Simulation summary

compound & symmetry & theory & remark & HSE06 mean altermagnetic band splitting [eV] \\
\hline
Fe$_2$VO$_5$ & P4$_1$22 & HSE06 & - & 0.259 \\
Co$_3$MnF$_{12}$ & P$\bar{1}$ & a test of r2SCAN+U's magnetic order (no splitting calculated) & - & 0.000 \\
Cu3ZnBeO5 & Pmna & a test of r2SCAN+U's magnetic order (no splitting calculated) & not an altermagnet & 0.000 \\
chromium antimonate & I4$_1$md & a study of an altermagnet's splitting in HSE06 (with r2SCAN+U's k-mesh correction) & from a coarse k-mesh & 0.082 \\
NiAs-type manganese monoxide & - & HSE06 & - & 0.113 \\
Cu2Ni7O12 & C2/m & HSE06 & - & 0.055 \\
PbCuO$_2$ & Imma & a study of an altermagnet's splitting in HSE06 (with r2SCAN+U's k-mesh correction) & from a coarse k-mesh & 0.034 \\
LaCuO$_3$ & R$\bar{3}$c & HSE06 & - & 0.041 \\
Rb$_4$AgCuTiF$_{12}$ & I4$_1$md & HSE06 & - & 0.094 \\
CoV$_2$O$_5$ & C2/c & a test of r2SCAN+U's magnetic order (no splitting calculated) & not an altermagnet & 0.000 \\
MoSbO$_4$ & I4$_1$md & HSE06 & - & 0.071 \\
TaMoO$_4$ & I4$_1$md & HSE06 & - & 0.107 \\
manganese metagermanate & R3c & a test of r2SCAN's magnetic order (no splitting calculated) & not an altermagnet & 0.000 \\
Sc$_2$CrMoN$_4$ & C2 & HSE06 & - & 0.048 \\
BaV$_{10}$O$_{17}$ & C2/c & a test of r2SCAN+U's magnetic order (no splitting calculated) & not an altermagnet & 0.000 \\
erbium cobaltite & Pnma & a test of r2SCAN+rVV10's magnetic order (no splitting calculated) & not an altermagnet & 0.000 \\
NH4CrCl3 & Cc & a study of an altermagnet's splitting in HSE06 (with r2SCAN+rVV10's k-mesh correction) & from a coarse k-mesh & 0.112 \\
MoBr$_2$F & C2/c & a test of r2SCAN+U+rVV10's magnetic order (no splitting calculated) & not an altermagnet & 0.000 \\